{"compound": "indium gallium phosphide InGa5P6", "space_group": "No. 157", "method": "DFT (r2SCAN)", "lowest zone-center optical phonon frequency (negative if imaginary) [1/cm]": 74.74, "average lattice thermal conductivity at room temperature [W m-1 K-1]": 57.71, "300 K lattice thermal conductivity (LTC) transverse to the c axis [W m-1 K-1]": 57.94, "κph ∥ c at room temperature [W m-1 K-1]": 57.26, "directionally averaged lattice thermal conductivity at room temperature without isotope scattering [W m-1 K-1]": 60.22}
{"compound": "SbSeO", "space_group": "No. 139", "system": "in the SbSO lattice", "method": "DFT-PBEsol", "lowest zone-center optical phonon frequency (negative if imaginary) [1/cm]": 39.44}
{"compound": "Ti-Ta-Cr compound TiTa2Cr", "space_group": "No. 123", "method": "MACE-MPA-0 (machine-learned potential)", "lowest zone-center optical phonon frequency (negative if imaginary) [1/cm]": 75.99}
{"compound": "Zn4Sn3GeN8", "space_group": "No. 1", "system": "pressurized to 5 GPa", "method": "DFT-PBEsol", "lowest zone-center optical phonon frequency (negative if imaginary) [1/cm]": 98.55}